DFT results

[MS0] In2SnS(110) surface (I-42d), 6.6 Å film: valence band maximum below the vacuum level = 4.45 eV
[MVS] Li2ThBr6 (P-31m), sheet, 1 layer: theoretical minimum direct band gap = 4.842 eV